Computed values

When an H atom (neighbours Ga at 1.59 Å (which has 4 O); nearest O at 2.44 and 2.46 Å) at interstitial H (charge -1; as H on metal; nearest metals Ga at 1.6 Å, Ga at 2.4 Å, Zn at 2.4 Å, Zn at 2.9 Å and In at 3.2 Å) in amorphous 5:1:6 indium-gallium-zinc oxide is calculated with LAK on r2SCAN geometries (remark: such values missed their lab check, which had only other elements; a learned potential made the glass; usually not the lowest form at this charge), the C_Q(²H) is 0.067 MHz and the asymmetry η_Q of the quadrupole coupling tensor is 0.06. We ran DFT-r2SCAN on an H atom (of a hydroxyl; nearest O at 0.966 and 2.33 Å; its O has Zn at 2.02 Å (which has 4 O), Zn at 2.16 Å (5 O), In at 2.31 Å (3 O)) at interstitial H (charge -1; as a hydroxyl; nearest metals Zn at 2.6 Å, Zn at 2.6 Å, In at 2.7 Å, Ga at 2.8 Å and Ga at 3.1 Å) in low-density a-InGaZnO₄ (ρ = 4.75 g/cm³) (remark: such values missed their lab check, which had only other elements; a learned potential made the glass; metals trap two of the electrons, and in HSE06 such forms are almost never as stable as charge +1) and found that its C_Q(²H) is 0.302 MHz and its asymmetry η_Q of the quadrupole coupling tensor is 0.04. When an H atom (of a hydroxyl; nearest O at 1.000 and 1.75 Å; its O has Ga at 2.01 Å (which has 5 O), Zn at 2.05 Å (5 O), Ga at 2.14 Å (5 O)) at interstitial H (charge -1; as a hydroxyl; nearest metals Zn at 2.5 Å, Ga at 2.5 Å, Ga at 2.6 Å, Ga at 2.8 Å and Ga at 3.2 Å) in amorphous 2:3:1 indium-gallium-zinc oxide is calculated with LAK on r2SCAN geometries (remark: such values missed their lab check, which had only other elements; a learned potential made the glass; metals trap two of the electrons, and in HSE06 such forms are almost never as stable as charge +1), the C_Q(²H) is 0.192 MHz and the asymmetry η_Q of the quadrupole coupling tensor is 0.02. When an H atom (of a hydroxyl; nearest O at 0.974 and 2.11 Å; its O has Zn at 2.08 Å (which has 4 O), Zn at 2.09 Å (4 O), In at 2.32 Å (5 O)) at an O vacancy holding two H (charge +2; as one H on metal and a hydroxyl; the missing O was bonded to 3 In and 1 Zn; nearest metals Zn at 2.1 Å, In at 2.1 Å, In at 2.2 Å, In at 2.7 Å and Zn at 2.8 Å) in amorphous In-Zn oxide (In:Zn = 1:3) is calculated with LAK on r2SCAN geometries (remark: such values missed their lab check, which had only other elements; a learned potential made the glass), the C_Q(²H) is 0.266 MHz and the asymmetry η_Q of the quadrupole coupling tensor is 0.05.